DFT results

RPA+ on r²SCAN's orbitals gives migration of the As_{Si}–V_{Si} pair in SiC (3C, q = +1) (remark: In r2SCAN the search met a form with two or more host atoms on other elements' sites, 2.7 eV under the path's top; The program warned of excitonic_instability at the lowest form or on the highest hop, so an electronic state may not be the lowest; At the highest saddle the closed shell isn't the lowest electronic state; If the spin changes on the way, to 2 unpaired electrons, the barrier in r2SCAN could be as low as 5.59 eV; If the spin changes on the way, to 2 unpaired electrons, the barrier in HSE06 could be as low as 6.25 eV; r2SCAN's gap at that k-point is only 0.30 eV in one structure, and the RPA is unsure at small gaps; this method missed its lab check) a migration energy E_m for 3D transport of 6.54 eV.

hybrid DFT (HSE06) predicts that Fe migration by the vacancy mechanism in Al2O3 (R-3c) (corundum, on Al's site, paired with a vacancy of Al, charge -3, unpaired electrons: 5) (remark: 1 of the search's elastic bands or relaxations gave no result, which could hide a lower path) has a migration barrier for 3D percolation of 2.37 eV and a highest transition state energy for dopant hopping of 2.12 eV.